1. Rb2ZrCl6 (rubidium hexachlorozirconate) (R-3), +2.4% biaxial strain in the (11-20) plane: rVV10 strain energy Es 3.349 meV/atom, direction-averaged in-plane stress σip (positive for tension) 0.757 GPa
2. Ba5Te3SSe (Cm), +3.6% shear strain between [001] and [010]: r²SCAN (remark: without LO-TO splitting) ω_max(Γ) 175 cm⁻¹